DFT results

We ran DFT (PBE) on N8 Si6 Sr1 in Imm2 and found that its mean electron mass is 1.61 m_e.